According to r2SCAN, the (001) face of Ag-Zn compound AgZn4 (space group C2/m) (thickness t = 11.6 Å) has an average nearest-neighbor distance of 2.585 Å, a slab thickness between the outermost nuclei of 9.608 Å and a smallest interatomic separation of 2.465 Å. At the GAM level, BiSb3As4Se4 (space group Cm) (remark: doubtful: it includes the strain energy of another functional's geometry) shows a ΔEf of 0.02 eV/atom. According to v2-sregTM, Va_Cu[0] in Pt-Pd-Cu compound PtPd6Cu (space group Fm-3m) (supercell size: 32 atoms) has an electronic density of states near the Fermi level (within about 0.4 eV) of 1.370 states/eV per atom. According to optPBE-vdW, the (001) face of scandium iridium oxide ScIrO4 (space group P21/c) (thickness t = 3.5 Å) has an ionization energy of 6.21 eV.